r2SCAN meta-GGA gives Rb2Li2ZnCdSe4 (C222) (on the lattice of Rb2Li2MgZnSe4) (remark: without LO-TO splitting) a highest phonon wavenumber at q = 0 (without LO–TO splitting) of 376 cm⁻¹.

r2SCAN meta-GGA gives ErCu4Zn (No. 216) (remark: doubtful: the run may have ended in a false, metastable or unconverged electronic or spin state) a net magnetic moment μ of 0.5 μ_B/atom.

DFT (PBEsol) gives half-Heusler ErPtSb an average DOS within approximately ±0.2 eV of the Fermi level of 2.687 states/eV per atom, a Fermi-surface average of v_F of 0.696 10⁵ m/s, a spin polarisation of the electronic states near the Fermi level of -91.00 % and a max. atomic spin moment m_s of 2.638 μB.

rev-vdW-DF2 gives ordered Ba2SiSe0.5S3.5 (No. 1) an effective mass of electrons of 0.85 m₀.